DFT results

lithium azide (C2/m), O_{N} center, on the 4i (0.38, 0, 0.26) site
functional: DFT-HSE06
trap level E_t − E_v (+/0): 1.90 eV
trap depth E_c − E_t (+/0): 3.12 eV
trap level E_t − E_v (0/-): 2.32 eV
trap depth E_c − E_t (0/-): 2.70 eV
trap level E_t − E_v (-/2-): 4.69 eV
trap depth E_c − E_t (-/2-): 0.33 eV

Cu2CdSnSe3S (Cm), Sb on Sn's site
functional: r2SCAN with HSE06 band edges
unpaired electron count at charge +1: 0.00
unpaired electron count at charge 0: 1

orthorhombic monostrontium ruthenate, dilute F_{O} center
functional: DFT-r2SCAN
solution energy E_sol at solute saturation: 1.36 eV
misfit volume ΔV: 3.3 Å³ per solute atom

ordered Mg0.25Zn0.75O (Pmn21), V_{Mg}^{0} center, Mg-rich
functional: DFT-r2SCAN
defect formation energy: 8.70 eV

ScGa(BO3)2 (R-3), (01-12) facet, top layer BO, then 2 O, from the bulk band edges
functional: DFT-r2SCAN
ionization potential (IP): 8.49 eV

InAl3P4 (P-43m), interstitial Al, in the growth that favours it most
functional: r2SCAN with HSE06 band edges
remark: further charges may be stable
formation energy at the VBM for charge state +3: -0.32 eV
formation energy at the VBM for charge state +2: 0.94 eV
formation energy at the VBM for charge state +1: 2.75 eV
formation energy at the VBM for charge state 0: 5.08 eV

Mg2HgZnS4 (I-42m), N_{S} center, at the chemical potential limit most favorable to the defect
functional: r2SCAN with HSE06 band edges
formation energy at the VBM for charge state +3: 3.04 eV
formation energy at the VBM for charge state +2: 2.79 eV
formation energy at the VBM for charge state +1: 3.15 eV
formation energy at the VBM for charge state -1: 5.02 eV

NbP (P-6m2)
functional: DFT-r2SCAN
cell volume per atom: 16.0 Å³ per atom

beta-trisilicon tetranitride, B_{Si}–Ge_{Si} pair
functional: DFT-HSE06
remark: some electrons of B_Si–Ge_Si(-3) may be the host's own
total spin moment for q = -3: 0 μ_B

ZnFeIrO6 (P-31c)
functional: DFT-r2SCAN
formation energy from the elements: -1.11 eV atom⁻¹

Sr3ZnRhO6 (R-3c), (01-12) facet, top layer O, then SrZn
functional: DFT-r2SCAN
work function φ: 4.42 eV

samarium ditelluride (P4/nmm), (100) facet, top layer SmTe2, then SmTe2
functional: r2SCAN+rVV10
surface energy per unit area: 0.68 J m-2

ordered Hf0.5Zr0.5O2 (Pc), La_{Zr}–Mg_{Hf} pair, compositionally ordered alloy
functional: DFT-HSE06
metastable trap level E_t − E_v (2-/3-): 1.39 eV
metastable trap depth E_c − E_t (2-/3-): 4.19 eV

Rb2Gd4Cu4S9 (C2/m), (001) facet, top layer Cu, then S
functional: DFT-r2SCAN
calculated E_gap at the surface: 0.73 eV

Ba3Al2N4 (Pnna), (100) facet, top layer 2 Ba, then 2 N and 2 N, from the bulk band edges
functional: DFT-HSE06
remark: The ionisation energy lies outside the usual range, so it may be wrong
E_vac − E_CBM: -1.20 eV

DySI (Pmmn), (013) facet, top layer I, then S and Dy
functional: r2SCAN+rVV10
surface energy per unit area: 0.28 J m-2